Computed values

DFT-PBEsol gives diffusion of the Mo self-interstitial along the (114)[1-10] symmetric tilt grain boundary in C11b MoSi2 (remark: not checked against measurements) a segregation energy from the same defect in bulk MoSi2 (negative if bound) of -5.67 eV.